Relaxed structures from a DFT study of the etch step (*N)2(*NH)Hf(NH2) + HF(g) → (*N)2(*NH)HfF + NH3(g) (HF replacing NH2; Hf in place of the reacting Si atom; the site also has a dative bond to *NH) on β-Si3N4(0001) with 6.0 NH2 and 6.0 NH per nm²

They can include metastable forms, forms that only their symmetry keeps from distorting, and reference structures, such as a clean host or a free molecule. Many lattices were held, and may come from another functional. Learned potentials proposed many of the starting structures, and made any amorphous part.

A slab (45 H, 1 Hf, 69 N and 44 Si atoms), relaxed in r2SCAN+rVV10 with the first 60 atoms held:
159
Lattice="13.1581 0 0 -6.5791 11.3953 0 0 0 25" pbc="T T F"
H 10.907 0.976 6
H 6.859 1.361 6
H 1.971 1.461 6
H 4.328 4.775 6
H 0.28 5.159 6
H 8.55 5.26 6
H -2.251 8.573 6
H 6.859 8.958 6
H 1.971 9.058 6
H 4.546 1.866 6.36
H -0.657 2.727 6.36
H 9.269 3.005 6.359
H -2.033 5.664 6.36
H 5.922 6.525 6.36
H 2.689 6.803 6.359
H 4.546 9.463 6.36
H -0.657 10.323 6.36
H -3.89 10.602 6.359
N 8.772 0 7.197
Si 10.487 0.212 7.197
Si 7.731 1.379 7.197
Si 1.52 2.207 7.197
N -0.203 2.392 7.197
N 4.609 2.426 7.197
N 8.752 2.779 7.197
N 2.193 3.798 7.197
Si 3.908 4.011 7.197
Si 1.152 5.177 7.197
Si 8.099 6.006 7.197
N -1.97 6.225 7.197
N 6.376 6.191 7.197
N 2.173 6.577 7.197
N -4.386 7.597 7.197
Si -2.672 7.809 7.197
Si 7.731 8.975 7.197
Si 1.52 9.804 7.197
N -0.203 9.989 7.197
N 4.609 10.023 7.197
N -4.406 10.375 7.197
N 4.386 0 8.649
N 10.985 1.02 8.649
N 1.97 1.372 8.649
N 6.783 1.406 8.649
Si 5.059 1.591 8.649
Si -1.152 2.42 8.649
Si 9.251 3.586 8.649
N -2.193 3.799 8.649
N 4.406 4.818 8.649
N 0.203 5.205 8.649
N 8.549 5.171 8.649
Si -1.52 5.389 8.649
Si 5.427 6.218 8.649
Si 2.672 7.384 8.649
N 4.386 7.597 8.649
N -2.173 8.617 8.649
N 1.97 8.969 8.649
N 6.782 9.003 8.649
Si 5.059 9.188 8.649
Si -1.152 10.017 8.649
Si -3.908 11.183 8.649
N 8.765 0.02 10.141
Si 10.492 0.214 10.107
Si 7.727 1.41 10.112
Si 1.507 2.203 10.1
N -0.22 2.401 10.102
N 4.611 2.414 10.098
N 8.753 2.808 10.105
Si 3.912 4.004 10.111
Si 1.159 5.189 10.116
Si 8.083 5.996 10.102
N -1.95 6.213 10.098
N 6.36 6.19 10.094
N 2.183 6.596 10.1
N 8.771 7.578 10.134
Si -2.667 7.791 10.097
Si 7.739 8.962 10.094
Si 1.517 9.818 10.096
N -0.206 9.981 10.085
N 4.612 10.018 10.091
N -4.352 10.309 10.056
N 2.196 3.801 10.152
N 1.993 1.279 11.421
Si 5.036 1.563 11.547
N -2.168 8.601 11.549
Si -1.139 9.983 11.541
Si -3.877 11.151 11.476
N 10.983 1.016 11.563
N 6.769 1.456 11.577
Si -1.139 2.411 11.589
Si 9.26 3.619 11.564
N 4.43 4.795 11.578
N 0.233 5.226 11.585
N 8.536 5.191 11.567
Si -1.489 5.39 11.566
Si 5.419 6.219 11.556
Si 2.671 7.421 11.553
N 4.394 7.611 11.64
N 1.963 8.997 11.553
N 6.808 9.062 11.559
Si 5.08 9.203 11.555
N -2.167 11.355 11.614
N -2.182 3.807 11.655
N 4.338 2.359 12.927
N -2.029 6.267 12.934
N 6.44 6.279 12.923
N 2.17 6.582 12.948
N -0.148 10.009 12.933
N 4.557 10.065 12.935
Si 10.473 0.243 13.027
Si 7.726 1.391 13.021
N -0.171 2.38 12.994
N 8.755 2.751 12.952
Si 8.132 6.071 13.008
Si -2.672 7.843 13.017
Si 7.728 9.045 13.03
Si 1.547 9.818 13.02
N -4.418 10.462 12.975
Si 3.918 4.053 13.064
Si 1.153 5.201 13.069
N 8.757 0.02 13.187
N -4.381 7.674 13.175
Hf 1.787 1.927 13.348
N 2.245 3.921 13.358
H 9.526 2.672 13.62
H -2.429 5.636 13.629
H 2.926 6.556 13.631
H 6.094 6.963 13.597
H 4.172 9.429 13.633
H -3.63 10.343 13.618
H -0.543 10.637 13.63
H -0.539 3.061 13.664
H 4.687 1.917 13.776
N 6.706 1.412 14.435
N 4.586 4.811 14.447
N 8.686 5.245 14.42
N -2.228 8.749 14.423
N 2.101 9.004 14.439
N 6.732 8.961 14.438
N 10.886 1.125 14.452
H 8.433 4.271 14.524
H 5.551 5.101 14.483
N 0.118 5.172 14.45
H 11.865 1.327 14.615
H -0.56 5.912 14.565
H 1.78 8.058 14.594
H -1.242 8.9 14.587
H 6.091 9.729 14.59
H 6.373 2.327 14.721
H 7.125 0.96 15.239
H 10.428 0.8 15.293
N 2.026 1.182 15.275
H 4.183 4.58 15.343
H 0.586 4.946 15.317
H 8.601 5.754 15.289
H -2.695 8.442 15.268
H 7.24 8.743 15.285
H 2.072 9.555 15.287
H 2.082 0.211 15.555
H 2.076 1.751 16.112

A slab (1 F, 46 H, 1 Hf, 69 N and 44 Si atoms), relaxed in r2SCAN+rVV10 with the first 60 atoms held:
161
Lattice="13.1581 0 0 -6.5791 11.3953 0 0 0 25" pbc="T T F"
H 10.907 0.976 6
H 6.859 1.361 6
H 1.971 1.461 6
H 4.328 4.775 6
H 0.28 5.159 6
H 8.55 5.26 6
H -2.251 8.573 6
H 6.859 8.958 6
H 1.971 9.058 6
H 4.546 1.866 6.36
H -0.657 2.727 6.36
H 9.269 3.005 6.359
H -2.033 5.664 6.36
H 5.922 6.525 6.36
H 2.689 6.803 6.359
H 4.546 9.463 6.36
H -0.657 10.323 6.36
H -3.89 10.602 6.359
N 8.772 0 7.197
Si 10.487 0.212 7.197
Si 7.731 1.379 7.197
Si 1.52 2.207 7.197
N -0.203 2.392 7.197
N 4.609 2.426 7.197
N 8.752 2.779 7.197
N 2.193 3.798 7.197
Si 3.908 4.011 7.197
Si 1.152 5.177 7.197
Si 8.099 6.006 7.197
N -1.97 6.225 7.197
N 6.376 6.191 7.197
N 2.173 6.577 7.197
N -4.386 7.597 7.197
Si -2.672 7.809 7.197
Si 7.731 8.975 7.197
Si 1.52 9.804 7.197
N -0.203 9.989 7.197
N 4.609 10.023 7.197
N -4.406 10.375 7.197
N 4.386 0 8.649
N 10.985 1.02 8.649
N 1.97 1.372 8.649
N 6.783 1.406 8.649
Si 5.059 1.591 8.649
Si -1.152 2.42 8.649
Si 9.251 3.586 8.649
N -2.193 3.799 8.649
N 4.406 4.818 8.649
N 0.203 5.205 8.649
N 8.549 5.171 8.649
Si -1.52 5.389 8.649
Si 5.427 6.218 8.649
Si 2.672 7.384 8.649
N 4.386 7.597 8.649
N -2.173 8.617 8.649
N 1.97 8.969 8.649
N 6.782 9.003 8.649
Si 5.059 9.188 8.649
Si -1.152 10.017 8.649
Si -3.908 11.183 8.649
N 8.766 0.02 10.135
Si 10.491 0.21 10.106
Si 7.724 1.409 10.118
Si 1.508 2.22 10.081
N -0.217 2.398 10.105
N 4.607 2.418 10.094
N 8.752 2.81 10.113
N 2.197 3.81 10.145
Si 3.915 4.008 10.105
Si 1.158 5.196 10.113
Si 8.088 5.995 10.106
N -1.954 6.207 10.098
N 6.362 6.194 10.093
N 2.18 6.601 10.103
N 8.769 7.58 10.132
Si -2.667 7.794 10.107
Si 7.733 8.96 10.1
Si 1.517 9.817 10.097
N -0.204 9.976 10.086
N 4.616 10.016 10.096
N -4.363 10.314 10.051
N 2.021 1.298 11.399
Si 5.032 1.566 11.543
Si -1.142 9.978 11.543
Si -3.855 11.151 11.45
N 10.997 1.002 11.565
N 6.761 1.456 11.578
Si -1.137 2.396 11.592
Si 9.245 3.612 11.588
N 4.422 4.809 11.566
N 0.228 5.209 11.579
N 8.54 5.195 11.574
Si -1.498 5.373 11.558
Si 5.421 6.226 11.551
Si 2.668 7.428 11.556
N 4.394 7.617 11.647
N -2.174 8.597 11.563
N 1.96 9.001 11.558
N 6.817 9.086 11.579
Si 5.086 9.209 11.566
N -2.163 11.358 11.568
N -2.184 3.786 11.672
N 4.319 2.349 12.938
N -2.027 6.239 12.924
N 6.45 6.279 12.912
N 2.169 6.573 12.948
N -0.163 10.028 12.932
Si 10.457 0.237 13.022
Si 7.692 1.386 13.046
N -0.133 2.344 12.998
N 8.734 2.749 12.984
Si 3.918 4.051 13.041
Si 8.147 6.095 13.016
Si 1.522 9.831 13.022
N 4.55 10.056 12.957
N -4.393 10.502 12.963
N 8.754 0.022 13.15
Si 1.149 5.195 13.057
Si -2.643 7.821 13.059
Si 7.76 9.074 13.05
N -4.367 7.699 13.159
Hf 1.829 1.902 13.291
N 2.239 3.898 13.329
H 9.525 2.64 13.624
H -0.445 3.089 13.634
H -2.42 5.61 13.623
H 2.922 6.546 13.633
H 6.041 6.856 13.639
H 4.077 9.423 13.606
H -3.608 10.493 13.627
H 4.928 2.079 13.728
H -0.685 10.377 13.737
N 10.857 1.142 14.438
N 6.667 1.524 14.423
N 4.566 4.83 14.43
N 0.12 5.136 14.444
N 8.668 5.298 14.438
N 2.084 9.017 14.442
H 5.567 4.965 14.489
N 6.873 9.164 14.516
H 5.965 9.606 14.518
H 11.828 1.37 14.602
H 8.505 4.316 14.593
H -0.589 5.849 14.55
H 1.764 8.067 14.579
N -2.069 8.42 14.554
H -1.057 8.366 14.622
H 6.05 0.788 14.772
H -2.324 9.353 14.882
F -2.193 11.223 14.927
H 6.987 2.123 15.17
H 6.963 8.426 15.198
H 3.104 0.466 15.265
H 10.39 0.831 15.28
N 2.102 0.89 15.312
H 4.183 4.5 15.306
H 0.612 4.973 15.313
H 8.926 5.827 15.256
H 1.971 9.565 15.286
H 1.477 0.084 15.389
H 2.017 1.426 16.17

A slab (45 H, 1 Hf, 69 N and 44 Si atoms), relaxed in r2SCAN+rVV10 with the first 60 atoms held:
159
Lattice="13.1581 0 0 -6.5791 11.3953 0 0 0 25" pbc="T T F"
H 10.907 0.976 6
H 6.859 1.361 6
H 1.971 1.461 6
H 4.328 4.775 6
H 0.28 5.159 6
H 8.55 5.26 6
H -2.251 8.573 6
H 6.859 8.958 6
H 1.971 9.058 6
H 4.546 1.866 6.36
H -0.657 2.727 6.36
H 9.269 3.005 6.359
H -2.033 5.664 6.36
H 5.922 6.525 6.36
H 2.689 6.803 6.359
H 4.546 9.463 6.36
H -0.657 10.323 6.36
H -3.89 10.602 6.359
N 8.772 0 7.197
Si 10.487 0.212 7.197
Si 7.731 1.379 7.197
Si 1.52 2.207 7.197
N -0.203 2.392 7.197
N 4.609 2.426 7.197
N 8.752 2.779 7.197
N 2.193 3.798 7.197
Si 3.908 4.011 7.197
Si 1.152 5.177 7.197
Si 8.099 6.006 7.197
N -1.97 6.225 7.197
N 6.376 6.191 7.197
N 2.173 6.577 7.197
N -4.386 7.597 7.197
Si -2.672 7.809 7.197
Si 7.731 8.975 7.197
Si 1.52 9.804 7.197
N -0.203 9.989 7.197
N 4.609 10.023 7.197
N -4.406 10.375 7.197
N 4.386 0 8.649
N 10.985 1.02 8.649
N 1.97 1.372 8.649
N 6.783 1.406 8.649
Si 5.059 1.591 8.649
Si -1.152 2.42 8.649
Si 9.251 3.586 8.649
N -2.193 3.799 8.649
N 4.406 4.818 8.649
N 0.203 5.205 8.649
N 8.549 5.171 8.649
Si -1.52 5.389 8.649
Si 5.427 6.218 8.649
Si 2.672 7.384 8.649
N 4.386 7.597 8.649
N -2.173 8.617 8.649
N 1.97 8.969 8.649
N 6.782 9.003 8.649
Si 5.059 9.188 8.649
Si -1.152 10.017 8.649
Si -3.908 11.183 8.649
N 8.765 0.02 10.139
Si 10.492 0.214 10.107
Si 7.727 1.409 10.112
Si 1.507 2.202 10.1
N -0.22 2.4 10.102
N 4.612 2.414 10.099
N 8.753 2.808 10.106
Si 3.912 4.004 10.111
Si 1.159 5.189 10.116
Si 8.083 5.996 10.103
N -1.95 6.212 10.099
N 6.359 6.19 10.094
N 2.183 6.595 10.099
N 8.771 7.578 10.133
Si -2.667 7.791 10.097
Si 7.738 8.962 10.093
Si 1.517 9.818 10.095
N -0.206 9.982 10.085
N 4.612 10.018 10.091
N -4.352 10.309 10.056
N 2.196 3.801 10.152
N 1.997 1.28 11.421
Si 5.036 1.563 11.547
N -2.169 8.602 11.549
Si -1.139 9.983 11.54
Si -3.877 11.151 11.475
N 10.983 1.016 11.562
N 6.769 1.454 11.577
Si -1.137 2.412 11.59
Si 9.26 3.62 11.565
N 4.43 4.795 11.578
N 0.234 5.225 11.586
N 8.536 5.191 11.567
Si -1.489 5.391 11.567
Si 5.419 6.219 11.556
Si 2.671 7.421 11.552
N 4.393 7.611 11.639
N 1.963 8.996 11.552
N 6.807 9.062 11.558
Si 5.079 9.203 11.554
N -2.167 11.355 11.613
N -2.181 3.808 11.657
N 4.344 2.359 12.929
N -2.025 6.27 12.936
N 6.44 6.279 12.923
N 2.17 6.583 12.948
N -0.149 10.006 12.932
N 4.556 10.065 12.935
Si 10.472 0.243 13.026
Si 7.726 1.391 13.021
N -0.17 2.378 12.995
N 8.754 2.752 12.953
Si 8.132 6.071 13.009
Si -2.671 7.845 13.018
Si 7.728 9.044 13.029
Si 1.546 9.818 13.018
N -4.418 10.461 12.973
Si 3.92 4.053 13.064
Si 1.154 5.201 13.07
N 8.757 0.02 13.185
N -4.381 7.674 13.174
Hf 1.79 1.927 13.349
N 2.247 3.92 13.354
H 9.524 2.673 13.622
H -2.423 5.639 13.633
H 2.924 6.559 13.632
H 6.094 6.962 13.598
H 4.168 9.429 13.631
H -3.63 10.343 13.616
H -0.547 10.63 13.631
H -0.539 3.057 13.666
H 4.707 1.922 13.775
N 6.711 1.403 14.44
N 8.685 5.247 14.423
N -2.232 8.753 14.425
N 2.098 9.007 14.44
N 6.734 8.963 14.438
N 10.884 1.125 14.452
H 8.432 4.274 14.532
N 4.585 4.808 14.45
H 5.551 5.097 14.493
N 0.123 5.171 14.454
H 11.862 1.324 14.619
H -0.552 5.911 14.575
H 1.775 8.063 14.601
H -1.247 8.9 14.602
H 6.087 9.725 14.593
H 6.378 2.31 14.748
H 7.126 0.928 15.231
H 10.422 0.796 15.291
N 2.031 1.173 15.272
H 4.175 4.58 15.344
H 0.591 4.936 15.319
H 8.609 5.76 15.291
H -2.713 8.463 15.267
H 7.239 8.74 15.286
H 2.077 9.562 15.285
H 2.059 0.198 15.543
H 2.109 1.731 16.115
